Simulation summary

## tungsten carbide (P-6m2), In dissolved, chemical potentials bounded by the elemental phases or spontaneous vacancy formation, competing compounds not considered
r2SCAN results
remark: this method missed its lab check
equilibrium activation energy of diffusion by W vacancies, from its most stable site (W-rich): 9.79 eV
equilibrium activation energy of diffusion by W vacancies, from its most stable site (C-rich): 9.32 eV

## tungsten disilicide (I4/mmm), Fe dissolved, chemical potentials bounded by the elemental phases or spontaneous vacancy formation, competing compounds not considered
r2SCAN results
remark: this method missed its lab check; may not be converged with the cell's size; this route is in doubt
equilibrium activation energy of diffusion by W vacancies, from its most stable site (W-rich): 10.40 eV
equilibrium activation energy of diffusion by W vacancies, from its most stable site (Si-rich): 9.30 eV

## tungsten semicarbide (P-31m), Cr dissolved, chemical potentials bounded by the elemental phases or spontaneous vacancy formation, competing compounds not considered
RPBE on r2SCAN geometries results
remark: the same calculation in r2SCAN missed its lab check
equilibrium activation energy of diffusion by W vacancies, from its most stable site (W-rich): 3.75 eV
equilibrium activation energy of diffusion by W vacancies, from its most stable site (C-rich): 3.70 eV